First-principles data

HSE12s+SOC gives a (100) surface slab of YLaMg (about 8 Å thick, with Cd for the outermost Mg) a work function of 3.12 eV.